We ran r²SCAN molecular dynamics on one impact of a neutral 25 eV Ar atom on free sheet of graphene (incident along the normal, on a line that passes 1.10 Å from C at the top and 1.11 Å from C at the top, slab at 0 K) (remark: one trajectory, not a mean) and found that its maximum Ar penetration depth (measured from the highest target atom, negative above it) is -0.85 Å, its closest-approach distance r_min of the projectile to any carbon atom is 1.83 Å and its highest recoil energy among the slab's carbon atoms is 2.69 eV.
When one impact of a neutral 15 eV Ar atom on pristine (-111) facet of m-HfO2 (incident along the normal, aimed at a point 0.1 Å from the middle of the widest gap between the top atoms, on a line that passes 0.30 Å from O 2.0 Å below the top and 1.78 Å from Hf 1.5 Å below the top, slab at 0 K) is calculated with r²SCAN molecular dynamics (remark: one trajectory, not a mean), the maximum Ar penetration depth (measured from the highest target atom, negative above it) is 0.61 Å, the closest-approach distance r_min of the projectile to any hafnium atom is 2.04 Å, the closest-approach distance r_min of the projectile to any oxygen atom is 1.86 Å, the highest recoil energy among the slab's oxygen atoms is 1.68 eV and the highest recoil energy among the slab's hafnium atoms is 1.12 eV.